Relaxed structures from a DFT study of Ge on Si's site near the interface of HfO2/SiO2 on Si(001)

They can include metastable forms and reference structures, such as a clean host or a free molecule. Learned potentials proposed many of the starting structures, and made any amorphous part.

A periodic cell (GeH8Hf66O260Si243), relaxed in HSE06:
578
Lattice="10.8885 10.8885 0 -10.8885 10.8885 0 1.0762 -0.3654 37.9438" pbc="T T T"
O -2.548 8.104 0.212
O -8.017 13.609 0.154
O 2.874 13.61 0.157
O -2.547 18.993 0.21
Si -1.41 9.261 0.264
Si -6.843 14.736 0.285
Si 4.048 14.738 0.287
Si -1.408 20.15 0.261
Si 1.611 1.725 0.422
Si 2.022 7.051 0.37
Si -6.762 9.386 0.426
Si 4.124 9.384 0.421
Si 1.615 12.614 0.428
Si 2.025 17.941 0.367
Si -3.67 6.969 0.502
Si -3.669 17.858 0.499
Si -1.691 3.572 0.619
Si -3.367 12.681 0.58
Si 7.523 12.684 0.58
Si -1.691 14.458 0.62
Si 0.266 8.149 1.545
Si 0.267 19.037 1.542
Si -8.038 10.941 1.62
Si 2.853 10.94 1.62
Si 3.046 5.461 1.714
Si 5.656 8.195 1.745
Si -2.385 10.903 1.714
Si 8.504 10.903 1.711
Si -5.198 13.672 1.66
Si 5.692 13.673 1.662
Si 3.046 16.351 1.714
Si -2.556 5.385 1.803
Si -5.233 8.195 1.751
Si -2.556 16.273 1.8
Si 0.122 2.764 1.857
Si 0.123 13.653 1.859
Si -1.077 6.794 2.994
Si -9.338 9.533 2.995
Si 1.553 9.534 2.994
Si -3.831 9.572 3.048
Si 7.057 9.572 3.042
Si -6.595 12.267 2.977
Si 4.295 12.267 2.975
Si -1.077 17.683 2.99
Si 1.583 4.159 3.065
Si -6.525 6.8 3.124
Si 4.364 6.801 3.119
Si 1.584 15.049 3.066
Si -1.083 1.291 3.188
Si -3.941 4.109 3.159
Si -1.081 12.18 3.189
Si -3.942 14.997 3.156
Si -2.515 2.709 4.432
Si 0.241 5.492 4.436
Si -7.952 8.193 4.381
Si -2.455 8.167 4.368
Si 2.939 8.194 4.378
Si -5.232 10.92 4.381
Si 5.658 10.919 4.377
Si -7.935 13.631 4.374
Si -2.514 13.599 4.43
Si 2.955 13.631 4.372
Si 0.239 16.382 4.435
Si -2.457 19.056 4.362
Si -5.22 5.47 4.533
Si -10.606 10.838 4.49
Si 0.285 10.839 4.489
Si -5.22 16.361 4.53
Si -1.128 4.092 5.764
Si 4.28 4.087 5.795
Si -3.803 6.837 5.798
Si 1.599 6.849 5.771
Si -6.576 9.546 5.753
Si -1.12 9.5 5.788
Si 4.316 9.547 5.75
Si -9.256 12.262 5.78
Si -3.878 12.257 5.773
Si 1.635 12.263 5.78
Si 7.008 12.253 5.774
Si -1.128 14.983 5.763
Si 4.279 14.971 5.797
Si -3.803 17.728 5.795
Si 1.595 17.736 5.774
Si -1.125 20.387 5.787
Si 0.243 2.732 7.124
Si 2.944 5.482 7.127
Si -5.197 8.197 7.129
Si 5.694 8.2 7.128
Si -2.491 10.893 7.103
Si 2.986 10.911 7.149
Si 8.393 10.889 7.105
Si -5.218 13.628 7.129
Si 0.245 13.623 7.121
Si 5.665 13.619 7.133
Si 2.939 16.365 7.128
Si -2.464 5.45 7.155
Si 0.243 8.164 7.155
Si -7.907 10.912 7.151
Si -2.465 16.344 7.152
Si 0.236 19.052 7.157
Si -1.142 1.364 8.466
Si -3.857 4.081 8.486
Si 1.594 4.124 8.474
Si -6.562 6.814 8.48
Si -1.106 6.81 8.521
Si 4.331 6.821 8.482
Si -9.287 9.534 8.487
Si 1.612 9.534 8.487
Si -3.825 9.553 8.486
Si 7.06 9.552 8.495
Si -6.541 12.277 8.507
Si -1.137 12.258 8.464
Si 4.345 12.27 8.519
Si -3.855 14.981 8.487
Si 1.593 15.007 8.481
Si -1.114 17.7 8.527
Si 0.202 -0.014 9.819
Si -2.51 2.708 9.847
Si 2.993 2.801 9.818
Si -5.206 5.446 9.845
Si -7.902 8.191 9.846
Si -5.153 10.928 9.848
Si 0.211 10.875 9.81
Si -2.501 13.611 9.842
Si 2.983 13.676 9.832
Si 0.248 5.448 9.873
Si 5.691 5.465 9.852
Si -2.481 8.183 9.857
Si 2.993 8.192 9.855
Si 8.404 8.186 9.871
Si 5.729 10.917 9.865
Si 0.244 16.336 9.874
Si 1.601 1.396 11.045
Si 1.593 12.27 11.069
Si -1.169 4.09 11.177
Si -3.856 6.816 11.189
Si 1.626 6.827 11.205
Si 7.032 6.829 11.22
Si -1.137 9.545 11.238
Si 4.399 9.542 11.202
Si -6.489 9.55 11.17
Si -1.164 14.984 11.191
Si 1.62 17.715 11.202
Si 4.357 4.125 11.251
Si 9.744 9.543 11.261
Si 7.061 12.246 11.287
Si -3.823 12.263 11.269
Si 4.354 14.994 11.259
Si 0.214 2.665 12.408
Si -7.865 11.008 12.365
Si 3.005 10.982 12.399
Si 0.2 13.544 12.429
Si -2.518 5.462 12.555
Si 3.013 5.531 12.595
Si -5.155 8.19 12.587
Si 0.252 8.175 12.559
Si 5.736 8.194 12.643
Si -5.16 13.654 12.636
Si -2.495 16.374 12.576
Si 3.003 16.41 12.584
Si 0.268 19.071 12.571
Si 8.368 10.848 12.7
Si -2.506 10.863 12.661
Si 5.707 13.618 12.656
Si 1.565 4.06 13.679
Si -9.154 9.627 13.696
Si 1.702 9.602 13.723
Si 1.576 14.928 13.684
Si -1.054 1.329 13.903
Si -1.13 6.819 13.909
Si -1.085 12.219 13.931
Si 4.311 12.206 13.939
Si -6.562 12.25 13.896
Si -1.094 17.714 13.947
Si -3.838 4.122 14.013
Si -6.581 6.936 13.998
Si 4.304 6.931 14.047
Si -3.824 15.038 14.019
Si -3.821 9.485 14.092
Si 7.061 9.478 14.184
Si 2.662 2.555 15.048
Si 0.079 5.188 15.044
Si 0.63 0.202 15.116
Si -7.48 8.841 15.124
Si 0.582 11.061 15.137
Si 2.636 13.404 15.07
Si 0.109 16.056 15.061
Si -2.118 2.964 15.172
Si 3.304 8.772 15.207
Si 5.13 10.398 15.236
Si -5.692 10.454 15.152
Si -2.133 13.875 15.205
Si -5.009 5.774 15.282
Si 5.915 5.79 15.322
Si -2.627 7.849 15.434
Si 8.325 7.841 15.52
O 1.62 1.413 15.577
O -1.006 4.085 15.643
O 1.581 12.269 15.58
O -3.81 6.776 15.747
O -0.985 14.961 15.655
O 7.127 6.776 15.805
H 0.862 5.81 16.133
H 0.929 16.652 16.138
O 3.056 3.397 16.381
O 2.995 14.22 16.426
O 0.333 10.233 16.531
O 8.234 13.078 16.508
O 0.405 21.126 16.503
O -8.158 8.822 16.638
H -5.431 10.845 16.566
H 5.394 10.828 16.639
O -2.709 13.175 16.561
O 5.166 5.404 16.713
O 2.498 8.628 16.661
O 5.106 16.295 16.67
O -1.97 8.126 16.918
O -1.855 18.941 17.013
Si 1.439 20.28 17.439
Si 1.295 9.345 17.506
O 6.528 14.485 17.811
Si 2.614 3.439 17.935
O -0.752 16.721 17.915
O -0.854 5.951 17.962
Si 7.9 13.647 17.986
Si 2.605 14.246 17.993
O -4.333 14.563 18.039
O 0.63 18.99 17.967
O 1.103 4.051 18.101
Si -3 13.651 18.079
Si 5.337 15.542 18.072
Si -0.825 18.318 18.117
Si 5.344 4.732 18.161
Si -1.114 7.536 18.174
O 0.33 8.259 18.21
O 1.113 14.858 18.246
O -1.627 3.513 18.473
O -8.209 12.821 18.494
O 3.861 4.238 18.63
Si -0.369 4.552 18.638
O 2.657 12.757 18.583
O -1.608 14.332 18.613
O 3.882 15.049 18.614
O 1.982 10.238 18.661
O -8.95 10.291 18.686
Si -0.352 15.384 18.752
O -3.473 12.399 18.961
O 7.466 12.491 18.996
O -4.944 5.591 19.242
O 5.882 5.754 19.298
Si 2.018 11.615 19.511
Si -8.812 11.703 19.47
O -1.918 7.777 19.588
O -1.223 18.57 19.694
O 0.598 1.359 19.88
O -4.345 10.063 19.91
O 6.708 10.131 19.887
O 0.492 12.07 19.858
O -0.206 4.812 20.212
Si -3.452 11.399 20.219
Si 7.572 11.465 20.226
O -0.23 15.802 20.307
O -1.86 11.095 20.416
O 9.173 11.197 20.371
Si -4.583 5.22 20.777
O -7.923 11.534 20.797
Si -4.47 16.335 20.798
O 2.861 11.45 20.863
Si -0.497 1.112 21.014
Si -0.588 11.863 21.02
O -3.064 15.602 21.01
O -3.152 4.556 21.081
Si -1.819 8.027 21.192
Hf -5.095 8.786 21.198
O -7.018 8.196 21.34
Hf 5.887 9.061 21.312
Ge -0.558 18.462 21.29
O 6.515 6.978 21.411
O 5.152 15.139 21.389
O -4.639 6.682 21.486
O -5.555 15.341 21.51
O 2.973 16.637 21.55
O -0.65 8.947 21.634
O -3.936 12.031 21.615
O 7.074 12.036 21.644
O 3.153 5.838 21.666
Hf -1.245 4.536 21.802
O -0.946 13.267 21.822
O 1.214 18.612 21.757
O -0.893 2.481 21.857
Hf -1.29 15.274 21.903
O -1.698 6.607 22.038
O 4.143 8.273 22.012
O -3.19 8.574 21.973
O 2.933 3.199 22.095
O 1.499 7.786 22.111
Si 3.754 15.336 22.132
Si 2.786 18.149 22.08
Si 3.88 4.485 22.168
O 2.843 14.024 22.176
O -0.945 19.881 22.163
O 0.132 0.353 22.299
O 0.035 11.15 22.331
Si 2.941 7.255 22.403
O -1.457 17.379 22.381
O -5.64 10.179 22.549
O 4.985 10.559 22.585
O 7.23 9.147 22.653
Hf -7.782 11.985 22.699
Hf 3.173 11.907 22.753
O 0.337 4.822 23.142
Hf 0.597 9.251 23.141
O 0.416 15.667 23.093
O -8.393 9.996 23.183
Hf -3.416 6.681 23.298
Hf 7.446 7.211 23.327
O 2.456 9.996 23.338
Hf 0.541 20.335 23.355
Hf -4.362 11.652 23.52
Hf 6.53 11.671 23.523
O 1.559 1.917 23.637
O -6.033 12.784 23.575
O 1.538 12.687 23.669
O 4.904 12.902 23.654
O 3.069 18.316 23.722
O 3.834 4.669 23.821
O -4.47 5.023 23.807
O 3.732 15.639 23.771
Hf -0.501 1.674 23.897
O -2.092 4.88 23.922
Hf -0.498 12.426 23.935
O -4.198 16.202 23.878
O -5.207 7.586 23.995
O -2.57 12.731 23.97
O 8.373 12.91 23.977
O -1.867 15.337 24.008
O 3.217 7.243 24.07
Hf -6.612 9.223 24.143
Hf 1.807 14.68 24.145
Hf 1.84 3.899 24.166
Hf 4.305 9.256 24.159
O 5.724 7.683 24.268
O 0.483 18.717 24.606
Hf -0.54 6.036 24.735
O 0.484 7.822 24.666
Hf -0.582 16.849 24.667
O -2.267 7.448 24.771
O -0.302 10.623 24.75
O 10.615 10.735 24.752
O -4.764 10.104 24.886
O 6.081 10.18 24.924
O -2.211 18.312 24.863
Hf 5.062 5.911 25.018
Hf -3.419 14.47 24.973
Hf 7.439 14.496 24.988
Hf 4.99 16.777 24.985
O -7.268 11.179 25.063
O 3.632 11.239 25.104
O 0.088 3.093 25.248
O 0.127 13.9 25.268
O 1.268 16.369 25.416
O 1.307 5.483 25.468
O -4.369 12.509 25.53
O 6.584 12.546 25.545
Hf -6.389 13.051 25.7
Hf 4.514 13.056 25.717
O -5.344 14.864 25.792
O 2.682 3.015 25.858
O 2.708 13.903 25.883
O 5.532 14.903 25.915
Hf 2.1 7.322 26.003
O -7.322 8.727 25.997
Hf 2.004 18.181 25.986
O 3.62 8.791 26.057
O -4.264 6.279 26.326
O 3.634 16.931 26.437
O 3.712 6.03 26.506
O 6.637 6.271 26.452
O -2.339 9.76 26.516
O 8.567 9.786 26.511
O -1.179 6.009 26.604
O -1.137 16.889 26.61
Hf -4.124 10.645 26.738
Hf -2.656 7.588 26.782
Hf -0.418 10.423 26.795
Hf 10.448 10.477 26.845
Hf 6.762 10.663 26.763
O 1.423 0.791 26.889
O -2.957 3.763 26.895
Hf 8.254 7.566 26.85
O 1.218 9.119 26.889
Hf -7.939 10.452 26.918
Hf 2.969 10.477 26.944
O 1.406 11.657 26.892
O -2.976 14.608 26.892
O 1.171 20.022 26.859
O -1.007 12.337 27.046
O -0.986 1.504 27.06
Hf 0.903 13.591 27.145
Hf 0.904 2.738 27.155
O -6.249 11.744 27.336
O 4.693 11.745 27.364
O -4.447 8.821 27.56
O 6.483 8.833 27.598
Hf -4.385 15.801 27.949
Hf 6.464 15.803 27.892
O -0.97 7.934 28.027
O 1.83 17.768 28.035
O 1.9 6.901 28.075
O -0.977 18.822 28.069
O -0.536 3.942 28.2
O -3.676 12.009 28.186
O 7.241 12.03 28.202
O -0.543 14.782 28.197
O 2.226 3.781 28.311
O 2.203 14.671 28.309
Hf -2.059 13.374 28.373
Hf 8.828 13.421 28.39
O -5.99 14.53 28.409
Hf 3.34 5.485 28.481
O -2.928 6.184 28.549
O 4.873 14.553 28.454
Hf 3.311 16.364 28.458
O -2.864 17.022 28.609
Hf -0.929 16.727 28.747
Hf -0.989 5.879 28.752
O -5.744 6.4 28.809
O 5.178 6.383 28.888
O -8.168 9.684 28.866
O 2.73 9.711 28.896
O -0.314 10.327 28.881
O 10.562 10.343 28.886
Hf 0.788 8.515 28.98
Hf 0.774 19.401 28.983
Hf -5.329 12.752 29.204
Hf 5.564 12.758 29.212
O 0.88 1.885 29.373
Hf -5.163 8.329 29.391
Hf 5.729 8.336 29.412
O 0.891 12.759 29.387
O -3.619 14.341 29.425
O 7.26 14.376 29.416
O -5.538 10.472 29.652
O 5.369 10.49 29.683
O -7.2 12.387 29.894
O 3.692 12.396 29.896
O 0.131 6.941 30.115
O 0.165 17.821 30.125
Hf 2.328 2.977 30.204
Hf 2.33 13.867 30.197
O -1.66 12.746 30.266
O 9.229 12.775 30.276
O 2.854 16.013 30.349
O 2.864 5.095 30.372
O -3.556 8.217 30.385
O 7.343 8.219 30.388
Hf -7.335 10.355 30.52
Hf 3.567 10.369 30.544
Hf -0.03 11.374 30.589
Hf 10.856 11.395 30.601
O -1.378 4.649 30.769
O -1.353 15.514 30.772
O -6.517 8.477 30.894
O 4.377 8.486 30.915
O 0.874 9.357 30.89
O 0.869 20.257 30.882
O -5.063 13.372 31.243
O 5.835 13.373 31.249
Hf -2.978 14.123 31.404
Hf 7.897 14.133 31.41
O 1.913 0.85 31.614
O 1.92 11.727 31.622
O 1.039 3.686 31.669
O 1.061 14.578 31.68
Si -3.202 8.415 31.946
Si 7.695 8.412 31.95
Si -0.329 4.494 31.977
O 3.51 14.297 32.041
Si -0.314 15.376 31.988
O 3.49 3.387 32.064
O -3.837 4.927 32.104
Hf 0.248 7.863 32.144
O -3.829 15.806 32.099
Hf 0.256 18.749 32.144
O -1.743 7.853 32.197
O -1.731 18.743 32.195
O 2.38 7.21 32.265
O -3.444 9.959 32.329
O 7.453 9.956 32.334
O -1.03 10.991 32.293
O 9.858 11.006 32.295
O 2.384 18.107 32.264
Hf 2.496 5.187 32.46
Si -6.082 13.482 32.515
Si 4.809 13.488 32.515
Hf 2.508 16.084 32.454
O 0.333 5.812 32.617
O -3.094 12.6 32.647
O 0.339 16.701 32.623
O -7.703 9.843 32.695
O 3.195 9.841 32.721
O 7.792 12.603 32.651
O -4.402 7.598 32.772
O 6.499 7.59 32.772
Si -2.497 11.14 32.94
Si 8.388 11.144 32.944
O -6.664 12.007 32.888
O 4.218 12.018 32.888
O 4.723 5.954 32.958
Hf -6.845 7.961 32.965
Hf 4.039 7.951 32.97
Si -8.171 11.364 32.999
Si 2.716 11.36 33.011
O 4.717 16.848 32.955
O -1.125 3.59 33.096
Si -4.525 5.948 33.112
Si 6.371 5.94 33.107
O -1.109 14.47 33.105
O 0.28 8.706 33.937
O -5.474 14.186 33.853
O 5.411 14.192 33.855
O 0.285 19.598 33.935
O 1.906 0.78 34.324
O 1.904 11.668 34.334
O 2.426 5.211 34.422
O 2.433 16.106 34.416
O -3.715 5.849 34.525
O -3.707 16.727 34.52
O -2.643 10.955 34.561
O 8.246 10.957 34.565
Si -0.91 3.434 34.753
O 3.401 7.625 34.826
Si -0.905 14.319 34.761
O 3.407 18.521 34.819
O 0.613 2.878 35.103
O 0.618 13.768 35.115
O 3.477 2.525 35.345
O -1.273 4.904 35.305
O -1.639 7.457 35.26
O -2.095 13.385 35.28
O 3.477 13.415 35.349
O 8.79 13.389 35.277
O -1.268 15.79 35.311
O -1.633 18.342 35.256
Si 2.433 6.459 35.444
Si -0.144 8.13 35.372
Si -5.787 13.673 35.383
Si 5.101 13.676 35.385
Si 2.44 17.353 35.439
Si -0.141 19.02 35.369
Si 1.948 1.945 35.46
Si -2.417 6.058 35.491
O -4.694 12.457 35.531
O 6.193 12.459 35.53
Si 1.95 12.833 35.469
Si -2.412 16.943 35.489
Si -3.083 12.128 35.577
Si 7.804 12.132 35.578
O 0.927 6.979 35.736
O 0.934 17.872 35.733
O -0.085 9.213 36.612
O -5.457 14.68 36.624
O 5.433 14.682 36.626
O -0.084 20.102 36.609
O 1.873 1.25 36.921
O 2.866 5.902 36.909
O 1.877 12.136 36.928
O 2.875 16.796 36.903
O -3.031 5.999 36.992
O -3.031 16.889 36.988
O -2.745 11.676 37.08
O 8.143 11.681 37.08
H -0.138 3.634 37.233
H -5.037 9.593 37.16
H 5.845 9.59 37.153
H -0.137 14.521 37.235
O -6.767 7.89 37.894
O 4.117 7.887 37.894
